Compound	System	Functional	Remark	Result
a free-standing (101) film of 8 cation layers cut from polar orthorhombic (Pca21) ZrO2	polar axis c, with 1 × (F⁻ added on the positive face and O replaced by F on the negative face) per 37 Å² cell	r2SCAN+rVV10	not checked against measurements	mean cation–F bond length for 2-coordinate F on the positively polarized surface 2.25 Å; average Bader charge on F atoms bonded to 2 cations at the positively polarized surface -0.78 e; mean cation–O bond length for 2-coordinate O on the positively polarized surface 2.03 Å; average Bader charge on O atoms bonded to 2 cations at the positively polarized surface -1.27 e; mean cation–O bond length for 3-coordinate O on the positively polarized surface 2.17 Å; average Bader charge on O atoms bonded to 3 cations at the positively polarized surface -1.32 e
freestanding Hf0.5Zr0.5O2 membrane with (100) faces and 6 cation layers, derived from the polar oIII polymorph (Pca2_1)	c as the polar axis, Hf layers alternating with Zr layers, each surface carrying 1 adsorbed HF per 26 Å²	r2SCAN+rVV10	not checked against measurements	mean cation–F bond length for 2-coordinate F on the positively polarized surface 2.11 Å; average Bader charge on F atoms bonded to 2 cations at the positively polarized surface -0.75 e; mean cation–O bond length for 2-coordinate O on the positively polarized surface 1.99 Å; average Bader charge on O atoms bonded to 2 cations at the positively polarized surface -1.23 e; mean cation–O bond length for 3-coordinate O on the positively polarized surface 2.14 Å; average Bader charge on O atoms bonded to 3 cations at the positively polarized surface -1.34 e
freestanding HfO2 membrane with (010) faces and 2 cation layers, derived from the polar oIII polymorph (Pca2_1)	c-axis polarization, substitution of 2 F for one O on both sides of the slab (2 per side, cell area 26 Å²)	r2SCAN+rVV10	not checked against measurements; the film left that phase as it relaxed, and what it became depends on the search	mean cation–F bond length for 2-coordinate F at the surface 2.10 Å; ⟨q_Bader⟩ of surface F_2c -0.74 e; mean cation–O bond length for 3-coordinate O at the surface 2.06 Å; ⟨q_Bader⟩ of surface O_3c -1.28 e